First-principles data

CsRbTl2Cl6 in F-43m by r2SCAN -> density 4.046 g/cm3, average nearest-neighbor distance 2.907 Å, unit-cell edge length a 11.13 Å, average distance from Cs to its 12 nearest neighbors 3.939 Å, average distance from Rb to its 12 nearest neighbors 3.939 Å
SiAs2O7 in P6_3/m by r2SCAN -> density 3.738 g/cm3, average nearest-neighbor distance 1.691 Å, unit-cell edge length a 4.851 Å, cell length c 12.64 Å, average distance from As to its 4 nearest neighbors 1.686 Å
InScGa2Al2N6 in Cm by PBE -> density 4.859 g/cm3, average nearest-neighbor distance 1.956 Å, unit-cell edge length a 12.11 Å, lattice constant b 3.283 Å, cell length c 7.748 Å, cell angle beta (conventional cell) 104.1 °
Bi4TeSe5 in R3m by PBE+D3(BJ) -> density 7.791 g/cm3, average nearest-neighbor distance 2.941 Å, unit-cell edge length a 4.190 Å, cell length c 57.13 Å, average distance from Te to its 3 nearest neighbors 3.024 Å, average distance from Se to its 3 nearest neighbors 2.948 Å
La3TeS2 in I4/mmm by r2SCAN -> density 5.885 g/cm3, average nearest-neighbor distance 2.951 Å, unit-cell edge length a 4.339 Å, cell length c 18.24 Å, average distance from Te to its 6 nearest neighbors 3.111 Å, average distance from S to its 6 nearest neighbors 3.036 Å
Mg2SnSiN4 in Pm by PBE -> density 4.113 g/cm3, average nearest-neighbor distance 1.883 Å, average distance from Sn to its 4 nearest neighbors 2.112 Å, average distance from Si to its 4 nearest neighbors 1.856 Å
In2Al3GaN6 in P1 by PBEsol -> density 5.331 g/cm3, average nearest-neighbor distance 1.941 Å, unit-cell edge length a 5.242 Å, lattice constant b 5.636 Å, cell length c 5.646 Å, average distance from Al to its 4 nearest neighbors 1.897 Å
InAlGa2O6 in R3 by LDA -> density 6.335 g/cm3, average nearest-neighbor distance 1.921 Å, unit-cell edge length a 5.036 Å, cell length c 13.51 Å, average distance from Ga to its 6 nearest neighbors 2.002 Å, average distance from Al to its 6 nearest neighbors 1.917 Å